LDA run on Ti2NbCo3 (Imma, no. 74), neutral titanium-on-niobium antisite (TiNb), 24-atom cell, from the pure elements (remark: doubtful: it includes the strain energy of another functional's geometry) finished: E_form = -0.27 eV